V2S (vanadium sulfide) [No. 129] was studied in PBEsol+DMFT, where its largest long-lived d-shell local moment in the paramagnetic state equals 0.214 Bohr magnetons and its instantaneous d-shell moment (maximum over sites) equals 1.860 Bohr magnetons. Within PBEsol+DMFT, the (0001) intermetallic ScPd2In2 surface [No. 164] (16.4 Å thick) is found to have a largest long-lived d-shell local moment in the paramagnetic state of 0.012 Bohr magnetons, an instantaneous d-shell moment (maximum over sites) of 0.723 Bohr magnetons and a m*/m_band of 1.003. Within PBEsol+DMFT, intermetallic Fe4Pt2Pd3 [No. 12] is found to have a largest long-lived d-shell local moment in the paramagnetic state of 2.803 Bohr magnetons and an instantaneous d-shell moment (maximum over sites) of 2.953 Bohr magnetons. CoAu2AgIn [P3m1] was studied in PBEsol+DMFT, where its largest long-lived d-shell local moment in the paramagnetic state equals 1.042 Bohr magnetons and its instantaneous d-shell moment (maximum over sites) equals 1.627 Bohr magnetons. intermetallic VCo [No. 221] was studied in PBEsol+DMFT, where its largest long-lived d-shell local moment in the paramagnetic state equals 0.755 Bohr magnetons, its instantaneous d-shell moment (maximum over sites) equals 1.962 Bohr magnetons and its m*/m_band equals 2.095. A neutral vanadium-on-Si antisite in V6AuSi (vanadium gold silicide) [No. 200] (32-atom supercell) was studied in PBEsol+DMFT, where its largest long-lived d-shell local moment in the paramagnetic state equals 0.388 Bohr magnetons and its instantaneous d-shell moment (maximum over sites) equals 1.926 Bohr magnetons. Within PBEsol+DMFT, CrNi3Te4 (chromium nickel telluride) [No. 215] is found to have a largest long-lived d-shell local moment in the paramagnetic state of 0.963 Bohr magnetons and an instantaneous d-shell moment (maximum over sites) of 2.343 Bohr magnetons. Within PBEsol+DMFT, the (10-10) surface of ruthenium monoboride (RuB) [No. 194] (4.9 Å thick) is found to have a largest long-lived d-shell local moment in the paramagnetic state of 0.125 Bohr magnetons, an instantaneous d-shell moment (maximum over sites) of 1.527 Bohr magnetons and a m*/m_band of 1.185. The (110) surface of Zr2Ti2CrN5 [I4mm] (8.7 Å film) was studied in PBEsol+DMFT (remark: not the ground state), where its largest long-lived d-shell local moment in the paramagnetic state equals 3.848 Bohr magnetons and its instantaneous d-shell moment (maximum over sites) equals 3.980 Bohr magnetons. VMoP2 [P-3m1] was studied in PBEsol+DMFT, where its largest long-lived d-shell local moment in the paramagnetic state equals 0.148 Bohr magnetons, its instantaneous d-shell moment (maximum over sites) equals 1.843 Bohr magnetons and its m*/m_band equals 1.192. Within PBEsol+DMFT, a substitutional Nb impurity at the Ge site in α-germanium selenide (6.25% Nb doping) is found to have a largest long-lived d-shell local moment in the paramagnetic state of 2.551 Bohr magnetons and an instantaneous d-shell moment (maximum over sites) of 2.829 Bohr magnetons. ZrW2CrN2 [P4mm] was studied in PBEsol+DMFT, where its largest long-lived d-shell local moment in the paramagnetic state equals 0.079 Bohr magnetons, its instantaneous d-shell moment (maximum over sites) equals 1.819 Bohr magnetons and its m*/m_band equals 1.038. A substitutional Fe impurity at the Mo site (site 3 of 3) in Mo3WS6Te2 [No. 156] (8.33% Fe doping) was studied in PBEsol+DMFT, where its largest long-lived d-shell local moment in the paramagnetic state equals 1.793 Bohr magnetons and its instantaneous d-shell moment (maximum over sites) equals 2.495 Bohr magnetons. YMn7O12 (yttrium manganese oxide) [No. 204] was studied in PBEsol+DMFT (remark: not the ground state), where its largest long-lived d-shell local moment in the paramagnetic state equals 3.957 Bohr magnetons and its instantaneous d-shell moment (maximum over sites) equals 4.034 Bohr magnetons. Within PBEsol+DMFT, the (101) intermetallic FeCo3Ga2 surface [No. 123] (8.1 Å thick) is found to have a largest long-lived d-shell local moment in the paramagnetic state of 2.633 Bohr magnetons and an instantaneous d-shell moment (maximum over sites) of 2.824 Bohr magnetons. intermetallic IrCo5Ni [No. 107] was studied in PBEsol+DMFT, where its largest long-lived d-shell local moment in the paramagnetic state equals 0.910 Bohr magnetons, its instantaneous d-shell moment (maximum over sites) equals 1.651 Bohr magnetons and its m*/m_band equals 2.170. Within PBEsol+DMFT, a two-dimensional structure of titanium dibromide (TiBr2) [No. 12] (number of layers: 1) is found to have a largest long-lived d-shell local moment in the paramagnetic state of 0.277 Bohr magnetons and an instantaneous d-shell moment (maximum over sites) of 1.615 Bohr magnetons. Within PBEsol+DMFT, a neutral O vacancy (next to 1 Mo and 1 V) in TiV2MoO10 (titanium vanadium molybdenum oxide) [No. 75] (28-atom supercell) is found to have a largest long-lived d-shell local moment in the paramagnetic state of 0.909 Bohr magnetons and an instantaneous d-shell moment (maximum over sites) of 1.644 Bohr magnetons. Zr8CrFe2Pt [C222] was studied in PBEsol+DMFT, where its largest long-lived d-shell local moment in the paramagnetic state equals 0.790 Bohr magnetons, its instantaneous d-shell moment (maximum over sites) equals 2.172 Bohr magnetons and its m*/m_band equals 1.221. A neutral Cr vacancy in intermetallic CrPt2Pd [No. 123] (32-atom supercell) was studied in PBEsol+DMFT, where its largest long-lived d-shell local moment in the paramagnetic state equals 3.700 Bohr magnetons and its instantaneous d-shell moment (maximum over sites) equals 3.903 Bohr magnetons. ZrRu2SiGe [I4mm] was studied in PBEsol+DMFT, where its largest long-lived d-shell local moment in the paramagnetic state equals 0.047 Bohr magnetons, its instantaneous d-shell moment (maximum over sites) equals 1.431 Bohr magnetons and its m*/m_band equals 1.075. Within PBEsol+DMFT, a substitutional Hf impurity at the La site in LaRuFeP2 (lanthanum ruthenium iron phosphide) [No. 119] (site fraction 1/5) is found to have a largest long-lived d-shell local moment in the paramagnetic state of 0.195 Bohr magnetons and an instantaneous d-shell moment (maximum over sites) of 1.693 Bohr magnetons. Within PBEsol+DMFT, a substitutional Cd impurity at the Sc site in Li2ScMnS4 (lithium scandium manganese sulfide) [No. 10] (site fraction 1/4) is found to have a largest long-lived d-shell local moment in the paramagnetic state of 3.761 Bohr magnetons and an instantaneous d-shell moment (maximum over sites) of 3.911 Bohr magnetons. intermetallic Mn2CoIn [No. 216] was studied in PBEsol+DMFT, where its largest long-lived d-shell local moment in the paramagnetic state equals 3.274 Bohr magnetons and its instantaneous d-shell moment (maximum over sites) equals 3.494 Bohr magnetons.